Calculated properties

Crystal & Symmetry & System & Method & Remark & Surface energy per unit area [J/m2] \\
\hline
orthorhombic Y₃Ni₄ & No. 63 & (021) face & DFT-r2SCAN & - & 1.22 \\
cubic La₆ZnSnN₂ & No. 225 & (311) face & DFT-r2SCAN & - & 1.00 \\
Zr₂BS MAX phase & - & (0001) face & DFT-r2SCAN & - & 1.62 \\
tetragonal Al₂CS & No. 122 & (112) face & DFT-r2SCAN & - & 1.57 \\
trigonal NaAlSnP₂ & No. 156 & (0001) face & r2SCAN+rVV10 & may be polar & 0.57 \\
rhombohedral Mg₉Zn₂As₄Te₅ & No. 166 & (011̄8) face & r2SCAN+rVV10 & - & 0.64 \\
rhombohedral NiMnAl₂O₆ & No. 146 & (101̄7) face & r2SCAN+U & - & 1.72 \\
monoclinic TiTe₃ & No. 11 & (001) face & vdW-DF-cx & - & 0.25 \\
tetragonal Sc₇Ga(AsO₄)₈ & No. 121 & (100) face & DFT-r2SCAN & - & 0.94 \\
cubic SnTe₂ & No. 205 & (511) face & DFT-r2SCAN & - & 0.15 \\
triclinic LaY₃Hf₂Ta₂N₁₀ & No. 1 & (010) face & DFT-r2SCAN & - & 1.51 \\
hexagonal BaPt & No. 194 & (202̄1) face & r2SCAN+rVV10 & - & 0.88 \\